DFT results

r²SCAN gives fcc Cu (perfect crystal) (tension normal to (410) at 0 K, lateral lattice fixed, no shear, smallest cell so no slip is possible, tensile stress positive) a normal stress (at 18% strain) of 21.6 GPa, a normal stress (at 21% strain) of 22.9 GPa, a normal stress (at 24% strain) of 23.9 GPa, a normal stress (at 27% strain) of 24.5 GPa, a normal stress (at 30% strain) of 24.9 GPa and a normal stress (at 33% strain) of 25.0 GPa.